{"formula": "amorphous form of InGaZnO4", "case": "Zn atom (bonded to 5 O; to 4 O without the defect; 3.18 Å from the defect) at interstitial H (charge +1; as a hydroxyl; nearest metals Zn at 2.2 Å, In at 2.6 Å, Ga at 2.7 Å, In at 2.8 Å and Ga at 2.9 Å)", "xc": "LAK on r2SCAN geometries", "remark": "such values missed their lab check; a learned potential made the glass", "⁶⁷Zn C_Q [MHz]": -29.5}